Calculated properties

We ran r2SCAN+rVV10 on atomic H adsorbed on aminated monoclinic HfO2(001), with 3.8 bridging NH2 and 3.8 bridging OH per nm² (coverage of 0.95 × 10¹⁴ cm⁻²) (remark: a self-trapped state could be lower; the gap nearly closes, so it's sensitive to the cell and method; the surface is metastable, as it has a lower form; a bond of the surface opens) and found that its shortest H-N bond length between adsorbate and surface is 1.03 Å.